DFT results

We ran rev-vdW-DF2 on Mo3SnTe8 (space group Pmm2) (+2.25% shear strain between [100] and [001]) and found that its average nearest-neighbor distance is 2.775 angstrom, its distance from molybdenum to the closest atom in its first coordination shell is 2.720 angstrom and its longest center-to-vertex distance in the Mo coordination polyhedron is 2.855 angstrom.
We ran r2SCAN meta-GGA on trigonal CMo₃N₃Ti (space group P3m1) (biaxially strained by -2.25% in the (11-20) plane, cell otherwise fixed) and found that its average nearest-neighbor distance is 2.113 angstrom, its distance from carbon to the closest atom in its first coordination shell is 2.117 angstrom and its longest center-to-vertex distance in the C coordination polyhedron is 2.165 angstrom.